Compound; Case; Functional; Remark; Result
neutral Se atom interacting with a neutral Au atom in vacuum; in the lowest electronic state located; scalar-relativistic r²SCAN; -; "excitation energy from the lowest to the next electron configuration found at 0.35 Å 0.76 eV; excitation energy from the lowest to the next electron configuration found at 0.4 Å 0.51 eV; excitation energy from the lowest to the next electron configuration found at 1 Å 0.22 eV"
reaction In(NCO)3(g) + e⁻ → In(NCO)2(g) + NCO⁻(g); -; ωB97M-V//ωB97X-D3(BJ); not checked against measurements; thermochemical onset at 0 K 0.05 eV
bilayer of α-In2Se3 (fourfold side down) on α-In2Se3 (fourfold side up) with its upper layer shifted 5/12 of the cell's long diagonal from AcBbA AbBcA stacking; at -4% biaxial strain, sites lettered from the bottom, anions in capitals, AcBbA BcCaB is at 1/3; r²SCAN+rVV10; "not checked against measurements; a layer's own planes slip at some shifts, so it may keep its form only by symmetry"; "ΔE relative to AcBbA BcCaB stacking 7.43 meV per unit cell; spacing of the atomic planes bounding the van der Waals gap 3.241 Å; dipole potential step (upper vacuum relative to lower vacuum) -2.6 mV"
diamond (C); Al interstitial (Al_i), net charge: +2, unpaired electrons: 1; HSE; from a small supercell, whose images affect the defect strongly; "nearest-neighbor Al–C distance 1.69 Å; bond-stretching force constant k between Al and its nearest C neighbor 34.4 eV/Å²; Al–C distance to the 2nd nearest C atom 1.72 Å; k_stretch(Al–C) for the 2nd closest C atom to Al 31.8 eV/Å²; Al–C distance (3rd to 4th nearest C atoms) 1.78 Å; spring constant for stretching between aluminum and the 3rd to 4th closest carbon atoms 23.5 eV/Å²"